At the PBEsol level, BeHgZn3S5 (Imm2) shows a ρ of 4.881 g/cc, an average nearest-neighbour interatomic distance of 2.288 angstrom, a lattice parameter a of 3.754 angstrom, a lattice parameter b of 3.754 angstrom, a length of lattice vector c of 27.34 angstrom and an average nearest-neighbor distance at the 4-coordinate S site of 2.327 angstrom.

At the r2SCAN+rVV10 level, Pb2CdZnO2S2 (P3m1) shows a ρ of 7.062 g/cc, an average nearest-neighbour interatomic distance of 2.233 angstrom, a lattice parameter a of 3.867 angstrom, a length of lattice vector c of 12.49 angstrom and an average nearest-neighbor distance at the 3-coordinate Pb site of 2.408 angstrom.

According to r2SCAN+rVV10, SbBS (R-3m, No. 166) has a ρ of 5.156 g/cc, an average nearest-neighbour interatomic distance of 2.377 angstrom, a lattice parameter a of 3.397 angstrom, a length of lattice vector c of 31.83 angstrom and an average nearest-neighbor distance at the 3-coordinate S site of 2.583 angstrom.

At the r²SCAN level, SrMgPd$_2$Si$_2$ (P-3m1, No. 164) shows a ρ of 5.434 g/cc, an average nearest-neighbour interatomic distance of 2.665 angstrom, a lattice parameter a of 4.275 angstrom, a length of lattice vector c of 7.355 angstrom and an average nearest-neighbor distance at the 7-coordinate Pd site of 2.615 angstrom.

At the PBEsol level, Co4PtNi5 (C2/m) shows a ρ of 11.01 g/cc, an average nearest-neighbour interatomic distance of 2.438 angstrom, a lattice parameter a of 12.76 angstrom, a lattice parameter b of 3.482 angstrom, a length of lattice vector c of 4.999 angstrom and a β (conventional cell) of 100.3 degrees.

According to r²SCAN, Nb$_3$Ru$_5$Ir$_4$ (Pmmm, No. 47) has a ρ of 14.68 g/cc, an average nearest-neighbour interatomic distance of 2.738 angstrom, a lattice parameter a of 3.884 angstrom, a lattice parameter b of 3.887 angstrom, a length of lattice vector c of 11.63 angstrom and an average nearest-neighbor distance at the 12-coordinate Ir site of 2.747 angstrom.

According to r²SCAN, HgRu$_2$P (Cmcm, No. 63) has a ρ of 11.52 g/cc, an average nearest-neighbour interatomic distance of 2.440 angstrom, a lattice parameter a of 3.091 angstrom, a lattice parameter b of 13.44 angstrom, a length of lattice vector c of 6.020 angstrom and an average nearest-neighbor distance at the 13-coordinate Hg site of 3.037 angstrom.

At the HSE06 level, Ba$_2$ZnMoO$_6$ (Fm-3m, No. 225) shows a ρ of 6.643 g/cc, an average nearest-neighbour interatomic distance of 2.125 angstrom, a lattice parameter a of 8.103 angstrom and an average nearest-neighbor distance at the 6-coordinate Zn site of 2.140 angstrom. In the lab, Ba2ZnMoO6 (Fm-3m) shows a = 8.103 Å.

At the PBEsol level, FeCo$_2$Rh (Pnma, No. 62) shows a ρ of 9.995 g/cc, an average nearest-neighbour interatomic distance of 2.477 angstrom, a lattice parameter a of 4.441 angstrom, a lattice parameter b of 4.107 angstrom, a length of lattice vector c of 10.08 angstrom and a minimum distance from Rh to any other atom of 2.499 angstrom.

According to r2SCAN+D3(BJ), SrBi$_2$S$_4$ (R3m, No. 160) (ordered, space group R3m, 20% unlike pairs) has a ρ of 5.780 g/cc and an average nearest-neighbour interatomic distance of 2.793 angstrom.

At the r²SCAN level, YGaSe$_3$ (Pnma, No. 62) shows a ρ of 5.691 g/cc, an average nearest-neighbour interatomic distance of 2.598 angstrom, a lattice parameter a of 7.314 angstrom, a lattice parameter b of 9.588 angstrom, a length of lattice vector c of 6.584 angstrom and an average distance from the Se site to the atoms in its nearest-neighbour shell of 2.675 angstrom.

At the r²SCAN level, ordered Hf$_{0.8}$Zr$_{0.2}$Ir (P4/mmm, No. 123) shows a ρ of 16.95 g/cc, an average nearest-neighbour interatomic distance of 2.815 angstrom, a lattice parameter a of 3.087 angstrom, a length of lattice vector c of 18.16 angstrom and an average distance from the Ir site to the atoms in its nearest-neighbour shell of 2.944 angstrom.